Calculations on NaPd2H (Fd-3m) with optB88-vdW yield a mean atomic volume of 16 Å3/atom.
With vdW-DF3-opt2, we obtain for CsTlTiF6 (P312) a mean atomic volume of 22 Å3/atom.
Calculations on AlNbO4 (Pnc2) with vdW-DF-cx yield a mean atomic volume of 10 Å3/atom.
With LDA+U, we obtain for RbCrF6 (R-3) (-2.4% equibiaxial strain in (0001)) a mean atomic volume of 13 Å3/atom.
Calculations on ScCoIr2B2 (Cccm) (+2% equibiaxial strain in (010)) with hybrid DFT (HSE06) yield a mean atomic volume of 12 Å3/atom.
With r2SCAN+D3(BJ)-ATM, we obtain for Rb4RuO4 (C2/m) a mean atomic volume of 21 Å3/atom.
With DFT (PBEsol), we obtain for CdHg3ZnS5 (R3m) (at 1.5 GPa) a mean atomic volume of 23 Å3/atom.
With SG4, we obtain for CsRbHfCl6 (F-43m) a mean atomic volume of 31 Å3/atom.